First-principles data

β-Ga2O3 in C2/m, Os on Ga's site, charge +2, spin 3/2, on the Ga site with 6 O at a mean 2.00 Å, about Cs symmetry, nucleus: Ga with 4 O at 1.82 to 1.92 Å, 3.39 Å from the atom with the most spin; PBEsol on HSE06 geometries; ⁶⁹Ga quadrupole coupling constant: 25.3 MHz; local spin population from Voronoi analysis: 0.007 electrons
wurtzite GaN in P63mc, B on Ga's site next to Mn on Ga's site, charge +1, spin 3/2, about C1 symmetry, nucleus: Ga with 4 N at 1.93 to 2.00 Å, 3.25 Å from the atom with the most spin; PBEsol on HSE06 geometries; ⁶⁹Ga quadrupole coupling constant: 15.7 MHz; local spin population from Voronoi analysis: 0.013 electrons